First-principles data

We ran HISS on monoclinic Ti₄AsPS₄ (space group P2/m) and found that its theoretical bandgap is 0.00 eV.
We ran r2SCAN+D3(BJ)-ATM on Ba2LaTaO6 (space group R-3) (-3% biaxial strain in the (0001) plane, other dimensions held) and found that its theoretical bandgap is 4.35 eV.
We ran HSE on tetragonal InGa₂AlSb₄ (space group I4̄) and found that its theoretical bandgap is 0.96 eV.
When tetragonal MgYScAu₂ (space group I4̄m2) is calculated with HISS, the theoretical bandgap is 0.00 eV.